Calculated properties

formula & space group & method & remark & mixing enthalpy with respect to I4/mmm CaSn$_{2}$S$_{3}$ and I4/mmm CaSn$_{2}$Se$_{3}$ [meV per atom] \\
\hline
CaSn2Se2S & Amm2 & HISS & doubtful: the cell and its end members may not have kept one structure & 5.220 \\